Calculations on an In atom (with a share of the trapped electrons; neighbours O at 2.15, 2.15 and 2.22 Å; nearest metal Zn at 2.67 Å; 3.53 Å from the defect) at interstitial H (charge -1; as a hydroxyl; nearest metals Zn at 2.4 Å, In at 2.5 Å, Zn at 2.5 Å, Zn at 2.9 Å and Ga at 3.1 Å) in InGaZnO4 (amorphous, low density, 4.75 g/cm³) with r2SCAN (remark: not checked against measurements; a learned potential made the glass; metals trap two of the electrons, and in HSE06 such forms are almost never as stable as charge +1; without the cell's charged background, about 0.2 eV higher per unit of positive charge; with the core hole its sign may differ) yield an initial-state ΔBE(In 1s) vs. the In mean in the defect-free film of 0.24 eV and an initial-state ΔBE(In 1s) vs. the same atom without the defect of 0.45 eV.